Simulation summary

Y$_4$SnBiS$_2$ [P2/m, #10] by DFT-r2SCAN → Debye temperature derived from elastic moduli 294.7 K